Calculated properties

When a Zn atom (bonded to 4 O; 3.93 Å from the defect) at an O vacancy (charge 0; the missing O was bonded to 1 Ga and 3 Zn; nearest metals Ga at 1.6 Å, Zn at 1.8 Å, Zn at 1.8 Å, Zn at 3.1 Å and Ga at 3.4 Å) in InGaZnO4 (amorphous, quench rate = 3 K/ps) is calculated with LAK on r²SCAN geometries (remark: such values missed their lab check; a learned potential made the glass; the sign means little, as η is near 1), the quadrupole coupling C_Q of ⁶⁷Zn is 19.6 MHz. We ran LAK on r²SCAN geometries on a Zn atom (bonded to 3 O; 3.93 Å from the defect) at interstitial H (charge +1; as a hydroxyl; nearest metals Zn at 2.5 Å, Zn at 2.5 Å, Zn at 2.6 Å, Zn at 2.6 Å and Zn at 2.6 Å) in amorphous In-Zn oxide (In:Zn = 1:3) (remark: such values missed their lab check; a learned potential made the glass; includes a lasting rearrangement of the glass) and found that its quadrupole coupling C_Q of ⁶⁷Zn is 48.4 MHz.